First-principles data

Compound & System & Method & Remark & Result \\
\hline
In DB (neighbors: 2 As, 1 O) near the HfO$_2$/InAs(001) interface (In-terminated InAs) & 0.3 Å into the InAs from interface 1, the upper cation-terminated (001) face of InAs against HfO2, total charge 0, reaction: among the atoms of In• + HF, a step that breaks As-In and F-H and forms As-H & r2SCAN + transition-state theory with a kT/h prefactor & one path at one site in one model; a more direct path may be much lower; not checked against measurements & log10 of the zero-point-corrected forward rate per second (at 125 °C) 9.7; log10 of the zero-point-corrected forward rate per second (at 400 °C) 11.2; log10 of the zero-point-corrected reverse rate per second (at 125 °C) 3.9; log10 of the zero-point-corrected reverse rate per second (at 400 °C) 7.8 \\
O vacancy near the interface of SiO$_2$ on Si-strained Si$_{0.75}$Ge$_{0.25}$(001) & 0.9 Å into the Si0.75Ge0.25 from interface 1, total charge 0, reaction: among the atoms of Si-Si + NH3, a step that breaks N-H and forms Si-H & RPBE + transition-state theory with a kT/h prefactor & one path at one site in one model; a more direct path may be much lower; not checked against measurements & log10 of the zero-point-corrected forward rate per second (at 125 °C) 6.8; log10 of the zero-point-corrected forward rate per second (at 400 °C) 9.5; log10 of the zero-point-corrected reverse rate per second (at 125 °C) 4.3; log10 of the zero-point-corrected reverse rate per second (at 400 °C) 8.0 \\
regular In-O bond near the interface of Al2O3 on In-terminated InP(001) & 0.5 Å into the amorphous Al2O3 from interface 1, the upper cation-terminated (001) face of InP against Al2O3, total charge 0, reaction: In-O + H2 → In-H + H-O & r2SCAN + transition-state theory with a kT/h prefactor & one path at one site in one model; the bonds that change differ from those named; may include a change elsewhere in the stack; not checked against measurements & log10 of the zero-point-corrected forward rate per second (at 125 °C) 10.0; log10 of the zero-point-corrected forward rate per second (at 400 °C) 11.4 \\
O vacancy near the SiO$_2$ interface on the polar faces of 4H-SiC (model 3) & 5.6 Å into the amorphous SiO2 from interface 1, the Si face, (0001), of 4H-SiC against SiO2, total charge 0, reaction: Si-Si + H2 → Si-H + H-Si & RPBE + transition-state theory with a kT/h prefactor & one path at one site in one model; may include a change elsewhere in the stack; not checked against measurements & log10 of the zero-point-corrected forward rate per second (at 125 °C) -15.8; log10 of the zero-point-corrected forward rate per second (at 400 °C) -3.8; log10 of the zero-point-corrected reverse rate per second (at 125 °C) -24.7; log10 of the zero-point-corrected reverse rate per second (at 400 °C) -9.1 \\
intact Al-O bond near the interface of a-Al$_2$O$_3$ on SnO(001) & 0.4 Å into the amorphous Al2O3 from interface 1, total charge 0, reaction: Al-O + H2O → Al-OH + H-O & HISS + transition-state theory with a kT/h prefactor & one path at one site in one model; may include a change elsewhere in the stack; not checked against measurements & log10 of the zero-point-corrected forward rate per second (at 125 °C) 9.6; log10 of the zero-point-corrected forward rate per second (at 400 °C) 11.2; log10 of the zero-point-corrected reverse rate per second (at 125 °C) -3.9; log10 of the zero-point-corrected reverse rate per second (at 400 °C) 3.2 \\
V_O near the m-HfO$_2$(001)/a-SiO$_2$ interface & 2.6 Å into the monoclinic HfO2 from interface 2, total charge +1, reaction: H in the O vacancy → the vacancy + H on a nearby anion & HSE06 + transition-state theory with a kT/h prefactor & one path at one site in one model; not checked against measurements & log10 of the zero-point-corrected forward rate per second (at 125 °C) -30.7; log10 of the zero-point-corrected forward rate per second (at 400 °C) -12.6; log10 of the zero-point-corrected reverse rate per second (at 125 °C) 8.8; log10 of the zero-point-corrected reverse rate per second (at 400 °C) 10.7 \\
Ge DB backed by three Ge atoms near the Ge(001)/Al$_2$O$_3$ interface & 0.7 Å into the Ge from interface 1, the upper (001) face of Ge against Al2O3, total charge 0, reaction: Ge-H → H in one of that atom's back bonds & r2SCAN + transition-state theory with a kT/h prefactor & one path at one site in one model; a route with other bond changes is lower; not checked against measurements & log10 of the zero-point-corrected forward rate per second (at 125 °C) 0.8; log10 of the zero-point-corrected forward rate per second (at 400 °C) 6.0; log10 of the zero-point-corrected reverse rate per second (at 125 °C) 7.2; log10 of the zero-point-corrected reverse rate per second (at 400 °C) 9.8 \\
Ge dangling bond backed by two O and one Ge near the GeO$_2$/Ge(001) interface (model 2) & 1.1 Å into the amorphous GeO2 from interface 1, total charge 0, reaction: Ge-H + HF → Ge-F + H2 & r2SCAN + transition-state theory with a kT/h prefactor & one path at one site in one model; not checked against measurements & log10 of the zero-point-corrected forward rate per second (at 125 °C) -5.3; log10 of the zero-point-corrected forward rate per second (at 400 °C) 2.4; log10 of the zero-point-corrected reverse rate per second (at 125 °C) -2.2; log10 of the zero-point-corrected reverse rate per second (at 400 °C) 4.2 \\